Computed values

OsSi (Pm-3m), interstitial Os
functional: r2SCAN
remark: not checked against measurements; uses lower magnetic states in which it wasn't relaxed
defect formation energy (effective), E_f^eff, for the on-stoichiometry crystal at 300 °C: 8.95 eV

InGaZnO4 quenched into the amorphous state at 270 K ps⁻¹, O atom (bonded to 1 In and 2 Ga; 2.39 Å from the defect) at an O vacancy holding one H (charge -1; as H on metal; the missing O was bonded to 1 In, 1 Ga and 1 Zn; nearest metals Zn at 1.6 Å, In at 2.0 Å, Ga at 2.5 Å, Zn at 3.1 Å and Zn at 3.5 Å)
functional: HSE06 on r2SCAN geometries
remark: such values missed their lab check; a learned potential made the glass; it may ionize in a larger cell; metals trap two of the electrons, and in HSE06 such forms are almost never as stable as charge +1; includes a lasting rearrangement of the glass
¹⁷O quadrupolar coupling constant C_Q: 6.19 MHz

fluorinated monoclinic HfO2(-111) surface (18.3 F/nm²), surface Hf atom (bonded to 3 F and 4 O; 2.7 Å below the surface's top heavy atom; one of 3 alike)
functional: r2SCAN ΔSCF on r2SCAN+rVV10 geometries
remark: its lab check passed, but had no case like this; the surface is metastable, as it has a lower form; its calibration, in a metal, may not carry over; less sure for a transition metal in a compound
Hf 4f7/2 binding energy (referenced to the vacuum level, calibrated to one measured line): 24.60 eV

gas-phase dissociative ionization e⁻ + TeH(iPr) → Te(iPr) + H⁺ + 2 e⁻
functional: PBE0-D3(BJ)//ωB97X-D3(BJ)
remark: not checked against measurements; a structure keeps a stray imaginary mode
thermochemical threshold at 0 K: 16.29 eV

gaseous PbO, name: lead monoxide
functional: ωB97M-V//ωB97X-D3(BJ)
cation relaxation energy (E_relaxed − E_neutral geometry): -0.37 eV
change in anion energy upon geometry optimization from the neutral structure: -0.06 eV

surface reaction CH3C(CH2)(CH3)N(a) → CH3C(CH)(CH3)N(a) + H(a) on the Si termination of hexagonal MoSi2(10-11)
functional: harmonic transition-state theory on r2SCAN+rVV10//rev-vdW-DF2
remark: the same calculation in rev-vdW-DF2 missed its lab check on barriers
lg(k_fwd/s⁻¹) at 200 °C: 3.0
lg(k_fwd/s⁻¹) at 300 °C: 4.8
lg(k_fwd/s⁻¹) at 400 °C: 6.0
log10 kb (s⁻¹ per site, unit coverages) at 300 °C: 0.3

gaseous Ru(PhEt)(chd), name: (1,3-cyclohexadiene)(ethylbenzene)ruthenium
functional: ωB97M-V without VV10//ωB97X-D3(BJ)
remark: not checked against measurements
static electronic polarizability (αxx + αyy + αzz)/3: 27.7 Å³

the gas-phase oxidative addition IrCp(CO) + SiH4 → IrH(SiH3)Cp(CO)
functional: ωB97X-D3(BJ)
d(Si–H) of the broken bond in the product: 2.51 angstrom
MBO(Si···H) for the cleaved bond in the product: 0.09
length of the new iridium–silicon bond in the reaction product: 2.34 angstrom
Mayer bond order of the new Ir-Si bond in the product: 0.94
length of the new iridium–hydrogen bond in the reaction product: 1.58 angstrom
Mayer bond order of the new Ir-H bond in the product: 0.83

low-cristobalite SiO2 (101) facet terminated by single silanols at 4.9/nm², Si atom (in C4H12NOSi; bonded to O, N and C, and to O of the surface) of the adsorbed product of the step O-SiMe2(NMe2)* + N2O → O-SiMe(NMe2)(OMe)* + N2 (earlier: SiMe2(NMe2)2 binds at O-H and loses NMe2 as HNMe2), coverage 0.61 per nm²
functional: PBEsol ΔSCF on r2SCAN+rVV10 geometries
remark: not checked against measurements; the product may have lower forms
Si 2p3/2 binding energy shift with respect to Si bound to 2 N and 2 C in gas-phase bis(dimethylamino)dimethylsilane: 1.68 eV

SiH2* dissociation to SiH* + H* at the (111) surface of molybdenum
functional: harmonic transition-state theory on r2SCAN+rVV10//rev-vdW-DF2
remark: the same calculation in rev-vdW-DF2 missed its lab check on barriers
lg(k_fwd/s⁻¹) at 200 °C: 12.3
lg(k_fwd/s⁻¹) at 300 °C: 12.5
lg(k_fwd/s⁻¹) at 400 °C: 12.6
log10 kb (s⁻¹ per site, unit coverages) at 300 °C: 8.7

TiN (Fm-3m), S trapped at a vacancy of N, S next to 6 Ti
functional: r2SCAN
net Bader charge of sulfur: -1.32 e
S Bader volume: 16.0 Å³

a-Si3N4 with 4.3 NH2/nm² and 4.3 NH/nm², reaction Mo(MeCp)(CO)2(NO) → Mo(MeCp)(CO)(NO)* + CO (Mo(MeCp)(CO)2(NO) = dicarbonyl(methylcyclopentadienyl)(nitrosyl)molybdenum), 1.16 nm² cell, gas at 10 Pa
functional: transition-state theory on r2SCAN+rVV10
remark: not checked against measurements; its edge-sharing tetrahedra may be unusually reactive; one patch of a glass that a learned potential made; the slab has a lower form
activation energy from the local Arrhenius slope for gaseous product desorption at 250 °C: 0.11 eV
log10(ν_des / s⁻¹) of the gaseous product at 250 °C: 13.8
log10 of the rate coefficient for desorption of the gaseous product in s⁻¹ at 250 °C: 12.8

gaseous IrCl(CO)2⁻, doublet, anion of: dicarbonylchloroiridium
functional: ωB97X-D3(BJ)
Hirshfeld charge q(Ir): -0.12 e
Hirshfeld charge q(Cl): -0.43 e
lowest CO ligand charge (Hirshfeld): -0.24 e
Hirshfeld charge of the most positive CO ligand: -0.21 e
integrated spin density on the Ir atom (Hirshfeld partitioning): 0.55
integrated spin density on the Cl atom (Hirshfeld partitioning): 0.08

(0001) face of wurtzite-structure ZnO after hydroxylation, carrying 5.6 OH bridges per nm², Zn atom (in C2H5Zn; bonded to C, and to 2 O of the surface) of the adsorbed product of the step O-H* + ZnEt2 → O-ZnEt* + C2H6, coverage 0.92 per nm²
functional: PBEsol ΔSCF on r2SCAN+rVV10 geometries
remark: its lab check passed, but had no case like this; the slab has an unscreened polarization field; the slab's own field lowers the top's lines by roughly 0.2 eV against the substrate's; its calibration, in a metal, may not carry over; the product may have lower forms
Zn 2p3/2 XPS binding energy referred to the vacuum level of the surface before adsorption and calibrated to a single measured peak: 1024.76 eV

gaseous GaC9H19N2 in the saturated vapor over solid Ga2(C7H13N2)2(Me)4 (C7H13N2 has SMILES CC(C)[N-]C1=NCCC1), molecular crystal, space group P21/c, 2 formula units per primitive cell, hypothetical packing copied from the Al analogue
functional: r2SCAN-D4//rev-vdW-DF2
remark: the same calculation in rev-vdW-DF2 missed its lab check on differences between like compounds; melting and decomposition are ignored; this method overstates metal-organics' vapor pressures, on average over tenfold
mole fraction x at the 1 Torr vapor-pressure temperature: 1

reaction Ti(N(CH3)2)2* + H* → Ti(N(CH3)2)* + HN(CH3)2* on Si-terminated TiSi(210) (axes b < c < a)
functional: harmonic transition-state theory on rev-vdW-DF2
remark: this method missed its lab check on barriers; only an estimate, as no saddle converged
log10 kb (s⁻¹ per site, unit coverages) at 300 °C: 6.8